Compound	Space group	Method	Remark	Result
NaCo₃CrS₅	R3̄m	r²SCAN	-	maximum local magnetic moment 2.75 μB; magnetisation μ0M 0.00 T; E(lowest non-FM order) − E(FM) -117 meV per magnetic atom
EuMn2As2	P-3m1	r²SCAN	the magnetic order is undecided	maximum local magnetic moment 6.80 μB; magnetisation μ0M 0.73 T; absolute value of the spin polarization at EF 80 %; E(lowest non-FM order) − E(FM) -195 meV per magnetic atom
Hg2FeWO6	P1	r2SCAN+U	-	maximum local magnetic moment 3.95 μB; magnetisation μ0M 0.00 T; E(lowest non-FM order) − E(FM) -8 meV per magnetic atom
Ba₂AgTeO₆	I4/m	r²SCAN	-	maximum local magnetic moment 0.41 μB; magnetisation μ0M 0.00 T; E(lowest non-FM order) − E(FM) -10.3 meV per magnetic atom
Cu2ZnTcO6	P-1	r²SCAN	the magnetic order is undecided	maximum local magnetic moment 0.58 μB; magnetisation μ0M 0.11 T; absolute value of the spin polarization at EF 100 %; E(lowest non-FM order) − E(FM) 0.0 meV per magnetic atom
NbSBr	Imm2	r2SCAN+rVV10	-	maximum local magnetic moment 0.40 μB; magnetisation μ0M 0.00 T
CoHBO₃	P1̄	r²SCAN	-	maximum local magnetic moment 2.53 μB; magnetisation μ0M 0.00 T; E(lowest non-FM order) − E(FM) -13.7 meV per magnetic atom
LiMgMn6O8	Fm-3m	r²SCAN	-	maximum local magnetic moment 4.05 μB; magnetisation μ0M 0.69 T; absolute value of the spin polarization at EF 26 %; E(lowest non-FM order) − E(FM) -57 meV per magnetic atom
Zr2Re3Co	R-3m	r²SCAN	-	maximum local magnetic moment 1.64 μB; magnetisation μ0M 0.24 T; absolute value of the spin polarization at EF 12 %; E(lowest non-FM order) − E(FM) 19.9 meV per magnetic atom
KFeSi₂O₆	P1	r2SCAN+U	-	maximum local magnetic moment 3.78 μB; magnetisation μ0M 0.00 T; E(lowest non-FM order) − E(FM) -121 meV per magnetic atom
CoRh₃	Pm3̄m	r²SCAN	-	maximum local magnetic moment 2.30 μB; magnetisation μ0M 0.83 T; absolute value of the spin polarization at EF 40 %; E(lowest non-FM order) − E(FM) 20 meV per magnetic atom
W2NiIr4Ga	P4/mmm	r²SCAN	-	maximum local magnetic moment 0.57 μB; magnetisation μ0M 0.00 T; absolute value of the spin polarization at EF 0.0 %; E(lowest non-FM order) − E(FM) -12 meV per magnetic atom